alpha-Al2O3 (R-3c), As on O's site, charge +1 / r²SCAN (remark: such values missed their lab check, which had only other elements) / Al 2p initial-state CLS (binding-energy scale, perfect-crystal reference) of one atom at a distance of 2.2 Å from the defect centre: -0.06 eV / Al 2p binding energy shift from the defect-free crystal in the initial-state approximation, for one atom 2.3 Å from the defect centre (lower value of 2 site types at this distance): -0.25 eV / initial-state Al 2p core-level shift (CLS, binding-energy scale) from pristine bulk for one atom in the shell 2.3 Å from the defect center, higher in value of the shell's 2 site classes: -0.14 eV / Al 2p initial-state CLS (binding-energy scale, perfect-crystal reference) of one atom at a distance of 2.7 Å from the defect centre: 0.61 eV / Al 2p initial-state CLS (binding-energy scale, perfect-crystal reference) of one atom at a distance of 3.1 Å from the defect centre: 0.64 eV / Al 2p initial-state CLS (binding-energy scale, perfect-crystal reference) of one atom at a distance of 4.3 Å from the defect centre: 0.62 eV